DFT results

monoclinic thallium scandium tungsten oxide TlScW2O8 (C2/c)
functional: r2SCAN
volume: 12.6 Å³ per atom

Nb2Te3SeI4 (P1)
functional: r2SCAN+rVV10
bulk modulus: 23 GPa